Computed values

Compound	Case	Method	Remark	Result
gaseous BHMeCl	name: chloro(methyl)borane	ωB97M-V//ωB97X-D3(BJ)	the ion is at best metastable	B 2p component of the MO hosting the attached electron after geometry relaxation of the anion 64 %; Cl 3p component of the MO hosting the attached electron after geometry relaxation of the anion 8 %; H 1s component of the MO hosting the attached electron after geometry relaxation of the anion 8 %; B 2s component of the MO hosting the attached electron after geometry relaxation of the anion 6 %; proportion of the added electron's orbital lying outside the occupied shells of the free atoms at the optimized anion geometry 13 %; RMS radius of the excess-electron orbital in the relaxed anion 2.1 Å
gaseous BFBr2	name: dibromofluoroborane	ωB97M-V//ωB97X-D3(BJ)	-	B 2p component of the MO hosting the attached electron after geometry relaxation of the anion 34 %; B 2s component of the MO hosting the attached electron after geometry relaxation of the anion 24 %; Br 4p component of the MO hosting the attached electron after geometry relaxation of the anion 24 %; F 2p component of the MO hosting the attached electron after geometry relaxation of the anion 6 %; proportion of the added electron's orbital lying outside the occupied shells of the free atoms at the optimized anion geometry 12 %; RMS radius of the excess-electron orbital in the relaxed anion 1.9 Å
gaseous BH(NEtMe)	name: (ethylmethylamido)hydridoboron	ωB97M-V//ωB97X-D3(BJ)	the ion is at best metastable	B 2p component of the MO hosting the attached electron after geometry relaxation of the anion 64 %; B 2s component of the MO hosting the attached electron after geometry relaxation of the anion 22 %; proportion of the added electron's orbital lying outside the occupied shells of the free atoms at the optimized anion geometry 6 %; RMS radius of the excess-electron orbital in the relaxed anion 1.9 Å
gaseous BCl(NEtMe)	name: chloro(ethylmethylamido)boron	ωB97M-V//ωB97X-D3(BJ)	-	B 2p component of the MO hosting the attached electron after geometry relaxation of the anion 41 %; B 2s component of the MO hosting the attached electron after geometry relaxation of the anion 37 %; Cl 3p component of the MO hosting the attached electron after geometry relaxation of the anion 9 %; proportion of the added electron's orbital lying outside the occupied shells of the free atoms at the optimized anion geometry 7 %; RMS radius of the excess-electron orbital in the relaxed anion 1.8 Å
gaseous B(SH)2	name: bis(sulfanyl)boron	ωB97M-V//ωB97X-D3(BJ)	-	B 2p component of the MO hosting the attached electron after geometry relaxation of the anion 46 %; B 2s component of the MO hosting the attached electron after geometry relaxation of the anion 25 %; H 1s component of the MO hosting the attached electron after geometry relaxation of the anion 16 %; proportion of the added electron's orbital lying outside the occupied shells of the free atoms at the optimized anion geometry 9 %; RMS radius of the excess-electron orbital in the relaxed anion 1.9 Å
gaseous BClI2	name: chlorodiiodoborane	ωB97M-V//ωB97X-D3(BJ)	-	B 2p component of the MO hosting the attached electron after geometry relaxation of the anion 39 %; I 5p component of the MO hosting the attached electron after geometry relaxation of the anion 23 %; B 2s component of the MO hosting the attached electron after geometry relaxation of the anion 16 %; Cl 3p component of the MO hosting the attached electron after geometry relaxation of the anion 9 %; proportion of the added electron's orbital lying outside the occupied shells of the free atoms at the optimized anion geometry 13 %; RMS radius of the excess-electron orbital in the relaxed anion 2.1 Å
gaseous BBrI2	name: bromodiiodoborane	ωB97M-V//ωB97X-D3(BJ)	-	B 2p component of the MO hosting the attached electron after geometry relaxation of the anion 40 %; I 5p component of the MO hosting the attached electron after geometry relaxation of the anion 23 %; B 2s component of the MO hosting the attached electron after geometry relaxation of the anion 15 %; Br 4p component of the MO hosting the attached electron after geometry relaxation of the anion 10 %; proportion of the added electron's orbital lying outside the occupied shells of the free atoms at the optimized anion geometry 13 %; RMS radius of the excess-electron orbital in the relaxed anion 2.1 Å
gaseous BH2(SiMe3)	name: (trimethylsilyl)borane	ωB97M-V//ωB97X-D3(BJ)	-	B 2p component of the MO hosting the attached electron after geometry relaxation of the anion 86 %; Si 3p component of the MO hosting the attached electron after geometry relaxation of the anion 5 %; RMS radius of the excess-electron orbital in the relaxed anion 2.0 Å